First-principles data

Ni12 Sb1 Ti3 (P4/mmm)
functional: DFT (r2SCAN)
3d-projected electron count per Ti site in the occupied bands: 2.9
centre of gravity of the occupied Ti 3d states with respect to the Fermi energy: -3.03 eV
3d-projected electron count per Ni site in the occupied bands: 8.9
centre of gravity of the occupied Ni 3d states with respect to the Fermi energy: -2.33 eV
5s-projected electron count per Sb site in the occupied bands: 1.6
centre of gravity of the occupied Sb 5s states with respect to the Fermi energy: -11.16 eV

Ba1 In1 Rh1 Zn1 (R3m)
functional: DFT (r2SCAN)
5p-projected electron count per Ba site in the occupied bands: 6.0
centre of gravity of the occupied Ba 5p states with respect to the Fermi energy: -13.93 eV
4d-projected electron count per Rh site in the occupied bands: 8.8
centre of gravity of the occupied Rh 4d states with respect to the Fermi energy: -1.91 eV
3d-projected electron count per Zn site in the occupied bands: 10
centre of gravity of the occupied Zn 3d states with respect to the Fermi energy: -7.31 eV

Cd1 Cl1 Cs2 I3 (Immm)
functional: r²SCAN+rVV10
3p-projected electron count per Cl site in the occupied bands: 5.7
chlorine 3p band centre (filled states only, valence band top at zero): -1.74 eV

C2H5NS (P2_1/c)
functional: r²SCAN+rVV10
2p-projected electron count per C site in the occupied bands: 2.7
carbon 2p band centre (filled states only, valence band top at zero): -5.16 eV
1s-projected electron count per H site in the occupied bands: 0.6
hydrogen 1s band centre (filled states only, valence band top at zero): -6.03 eV
2p-projected electron count per N site in the occupied bands: 3.9
nitrogen 2p band centre (filled states only, valence band top at zero): -6.25 eV

Co1 Fe1 Sb2 Ti2 (P-4m2)
functional: DFT (r2SCAN)
5s-projected electron count per Sb site in the occupied bands: 1.5
centre of gravity of the occupied Sb 5s states with respect to the Fermi energy: -10.31 eV
5p-projected electron count per Sb site in the occupied bands: 3.8
centre of gravity of the occupied Sb 5p states with respect to the Fermi energy: -3.79 eV

Tm(OH)2Cl (P21/m)
functional: r²SCAN+rVV10
5d-projected electron count per Tm site in the occupied bands: 1.2
thulium 5d band centre (filled states only, valence band top at zero): -3.04 eV
2p-projected electron count per O site in the occupied bands: 5.0
oxygen 2p band centre (filled states only, valence band top at zero): -3.02 eV
1s-projected electron count per H site in the occupied bands: 0.3
hydrogen 1s band centre (filled states only, valence band top at zero): -5.70 eV

Ta4GeC2As (P-6m2)
functional: DFT (r2SCAN)
5d-projected electron count per Ta site in the occupied bands: 3.9
centre of gravity of the occupied Ta 5d states with respect to the Fermi energy: -3.97 eV
4s-projected electron count per Ge site in the occupied bands: 1.3
centre of gravity of the occupied Ge 4s states with respect to the Fermi energy: -9.27 eV
4p-projected electron count per Ge site in the occupied bands: 2.9
centre of gravity of the occupied Ge 4p states with respect to the Fermi energy: -3.38 eV

Ac1 H1 Sn1 (Cmcm)
functional: DFT (r2SCAN)
6d-projected electron count per Ac site in the occupied bands: 2.1
centre of gravity of the occupied Ac 6d states with respect to the Fermi energy: -3.45 eV
5f-projected electron count per Ac site in the occupied bands: 0.4
centre of gravity of the occupied Ac 5f states with respect to the Fermi energy: -3.23 eV
5s-projected electron count per Sn site in the occupied bands: 1.3
centre of gravity of the occupied Sn 5s states with respect to the Fermi energy: -7.86 eV

Cu1 Pd8 Pt2 (C2/m)
functional: DFT (r2SCAN)
4d-projected electron count per Pd site in the occupied bands: 9.3
centre of gravity of the occupied Pd 4d states with respect to the Fermi energy: -2.64 eV
5d-projected electron count per Pt site in the occupied bands: 8.9
centre of gravity of the occupied Pt 5d states with respect to the Fermi energy: -3.07 eV
3d-projected electron count per Cu site in the occupied bands: 9.8
centre of gravity of the occupied Cu 3d states with respect to the Fermi energy: -1.89 eV

Ga3 La2 Pt4 Sn1 (P-4m2)
functional: DFT (r2SCAN)
5d-projected electron count per La site in the occupied bands: 2.0
centre of gravity of the occupied La 5d states with respect to the Fermi energy: -2.76 eV
4f-projected electron count per La site in the occupied bands: 0.2
centre of gravity of the occupied La 4f states with respect to the Fermi energy: -2.04 eV
5d-projected electron count per Pt site in the occupied bands: 9.0
centre of gravity of the occupied Pt 5d states with respect to the Fermi energy: -3.56 eV

Na5SnAs3 (P21/c)
functional: DFT (r2SCAN)
5s-projected electron count per Sn site in the occupied bands: 1.3
tin 5s band centre (filled states only, valence band top at zero): -7.67 eV
5p-projected electron count per Sn site in the occupied bands: 2.4
4s-projected electron count per As site in the occupied bands: 1.7
arsenic 4s band centre (filled states only, valence band top at zero): -9.66 eV
4p-projected electron count per As site in the occupied bands: 4.3

Ca2Ir2Zn3Sn (Cm)
functional: DFT (r2SCAN)
5p-projected electron count per Sn site in the occupied bands: 3.2
centre of gravity of the occupied Sn 5p states with respect to the Fermi energy: -3.27 eV

B6 C3 Sc1 Th2 (P6/mmm)
functional: DFT (r2SCAN)
6d-projected electron count per Th site in the occupied bands: 2.2
centre of gravity of the occupied Th 6d states with respect to the Fermi energy: -4.37 eV
5f-projected electron count per Th site in the occupied bands: 0.7
centre of gravity of the occupied Th 5f states with respect to the Fermi energy: -2.17 eV
3d-projected electron count per Sc site in the occupied bands: 1.7
centre of gravity of the occupied Sc 3d states with respect to the Fermi energy: -2.98 eV

Ge1 La4 N1 Sn1 (Cmcm)
functional: DFT (r2SCAN)
5p-projected electron count per Sn site in the occupied bands: 3.1
centre of gravity of the occupied Sn 5p states with respect to the Fermi energy: -1.68 eV
4s-projected electron count per Ge site in the occupied bands: 1.4
centre of gravity of the occupied Ge 4s states with respect to the Fermi energy: -7.87 eV
4p-projected electron count per Ge site in the occupied bands: 3.1
centre of gravity of the occupied Ge 4p states with respect to the Fermi energy: -1.70 eV

In2(N2H6)F8·2H2O (P-1)
functional: r²SCAN+rVV10
2p-projected electron count per N site in the occupied bands: 3.7
nitrogen 2p band centre (filled states only, valence band top at zero): -6.04 eV
1s-projected electron count per H site in the occupied bands: 0.4
hydrogen 1s band centre (filled states only, valence band top at zero): -5.78 eV
5s-projected electron count per In site in the occupied bands: 0.4
indium 5s band centre (filled states only, valence band top at zero): -4.15 eV

Al3 Ca1 Rh2 (Cmcm)
functional: DFT (r2SCAN)
4d-projected electron count per Rh site in the occupied bands: 8.6
centre of gravity of the occupied Rh 4d states with respect to the Fermi energy: -2.88 eV
3p-projected electron count per Al site in the occupied bands: 2.2
centre of gravity of the occupied Al 3p states with respect to the Fermi energy: -3.17 eV